Calculated properties

* SrHfF6 in Fm-3m: HSE06 calculated band gap 9.28 eV
* Sc3MgAg2 in P4/mmm: HISS calculated band gap 0.00 eV
* Mg2SeTe in I-42d: HSE06 calculated band gap 3.22 eV
* Ba2CuAu in P63/mmc, +1.5% uniaxial strain along [1-100]: r2SCAN calculated band gap 0.00 eV
* ordered Sr0.5Ca0.5I2 in P2/m, -2% biaxial strain in the (100) plane: HSE06+D3 calculated band gap 4.70 eV
* NbPtAl2 in Cmmm: SOGGA calculated band gap 0.00 eV
* V2Al in I4/mmm: HSEsol+SOC calculated band gap 0.00 eV
* GaCl2I in P-1, at 1 GPa: rVV10 calculated band gap 2.50 eV
* ordered Li0.5Rb0.5NaSe in P4mm: HSE06 calculated band gap 2.58 eV
* Ni2HfAs2 in P-3m1: HSE06 calculated band gap 0.00 eV
* MgZr3Ir2NiAl2 in Amm2: HSE06 (remark: doubtful: it relaxed to a cell whose proportions differ from the given one's by over 8%) calculated band gap 0.00 eV
* ScAlO3 in P21/m, +1.5% biaxial strain in the (100) plane: LDA calculated band gap 4.90 eV
* MgGaAlO4 in R3m: PBEsol calculated band gap 3.00 eV
* PdAu2Sn4 in R-3m, +3% uniaxial strain along [0001], other dimensions held: r2SCAN+SOC calculated band gap 0.00 eV
* ScAsO4 in Pbcn: HISS calculated band gap 6.86 eV
* NbRuIrCo in Pmmm, +0.8% biaxial strain in the (001) plane: HSE03+SOC calculated band gap 0.00 eV